Simulation summary

Crystal	Symmetry	System	Theory	Remark	Result	measured
AuAlS2	C2/c	+0.75% biaxial strain in the (001) plane	DFT (PBEsol)	-	calculated band gap 0.63 eV	-
tetragonal Ti2Pt3Ga	P4/mmm	-	hybrid DFT (HSE06)	doubtful	density of states within about 0.2 eV of the Fermi level 0.668 states/eV per atom	-
monoclinic LiNa2SbSeS3	Cm	-	evGW@r²SCAN	-	calculated band gap 3.99 eV	-
hexagonal CaVB4	P6/mmm	-	hybrid DFT (HSE06)	-	volume 9.5 Å³ per atom	-
rhombohedral Ti2CoAl3	R-3m	-	DFT (r2SCAN)	-	lattice constant a 5.067 Å; lattice constant c 11.81 Å; density 4.468 g/cm³; mean distance to the nearest neighbour 2.583 Å; shortest distance from Co to its first shell of neighbours 2.453 Å; longest distance from Co to its first shell of neighbours 2.453 Å	-
tetragonal La2YSnN	P4/mmm	-	DFT (PBEsol)	-	density of states within about 0.2 eV of the Fermi level 0.687 states/eV per atom; shear modulus (Hill average) 47.15 GPa; Young's modulus (Hill average) 118.8 GPa; elastic constant C11 157.4 GPa; elastic constant C12 30.54 GPa; elastic constant C13 52.41 GPa	-
orthorhombic Ta2O5	Cmmm	-	hybrid DFT (HSE06)	-	calculated band gap 3.68 eV	Ta2O5 (phase not stated): band gap = 4.2 eV (300 K)
orthorhombic Zn2CdSe2Te	Cmc21	-	optB86b-vdW	-	hole mass (harmonic mean over directions) 0.194 m_e	-
orthorhombic Zr3W	Immm	-	SevenNet-0 (machine-learned potential)	-	volume 21.2 Å³ per atom	-
trigonal Ba3Bi2	P-3m1	-	LAK	-	calculated smallest direct gap 0.680 eV	-
cubic Fr2NaInF6	Fm-3m	-	r²SCAN+D4+SOC	-	formation energy -3.00 eV per atom	-
hexagonal ZrWC	P-62m	-	hybrid DFT (HSE06)	-	density of states within about 0.2 eV of the Fermi level 0.605 states/eV per atom	-
orthorhombic YLuAt6	Amm2	-	MGGAC	-	electron effective mass 0.72 electron masses	-
trigonal Ba3Hf2SnO9	P-3m1	-	hybrid DFT (HSE06)	-	calculated smallest direct gap 6.153 eV	-
rhombohedral ordered AlP0.25Sb0.75	R3m	-	DFT (PBEsol)	without LO-TO splitting	highest zone-center phonon 414 cm⁻¹	-
rhombohedral KBa2InBr6	R3	-	MACE-MPA-0 (machine-learned potential)	-	volume 44.6 Å³ per atom	-
rhombohedral Pb3SnO6	R-3	ε_[11-20] = +1%, uniaxial	DFT (r2SCAN)	-	static dielectric constant 59.4	-
HfTi3N4	Pmmm	-	PBEsol+SOC	-	density of states within about 0.2 eV of the Fermi level 0.390 states/eV per atom	-
tetragonal AuAlTe2	I-42d	-	AM05	doubtful: the gap is so narrow that the bands may be inverted	hole mass (harmonic mean over directions) 0.078 m_e	-
bulk Janus 3R-MoSSe	-	(0001)-plane biaxial strain: +0.75%	GFN1-xTB (tight binding)	doubtful: it relaxed to a cell whose proportions differ from the given one's by over 8%	energy relative to the unstrained cell 1.129 meV/atom; mean in-plane stress, positive in tension 1.255 GPa	-
monoclinic Zr2P2O	C2/m	(100)-plane biaxial strain: -3%	DFT (r2SCAN)	without LO-TO splitting	highest zone-center phonon 599 cm⁻¹	-
rhombohedral ordered Ga0.5Al0.5P	R-3m	+3% (0001) biaxial strain, out-of-plane dimension fixed	SOGGA	without LO-TO splitting	highest zone-center phonon 446 cm⁻¹	-
2H-WSe2	-	-	GW (G₀W₀@r²SCAN)	-	calculated band gap 1.41 eV	band gap = 1.2 eV (layer-type)
Li3YSc2S3Te3	P31m	-	HISS	-	calculated band gap 2.40 eV	-